First-principles data

r2SCAN+rVV10 run on (SF₃)(BF₄) (No. 195) finished: ΔHf = -2.37 eV per atom [lab value: (SF3)(BF4) (phase not stated): formation enthalpy -2025 kJ/mol (298 K)]